DFT results

| Formula | Space group | System | Theory | E_vac − E_F [eV] |
|---|---|---|---|---|
| Pt4Pd4Zn | I4/mmm, tetragonal | (110) slab, film 17.4 angstroms in thickness | r2SCAN meta-GGA | 5.22 |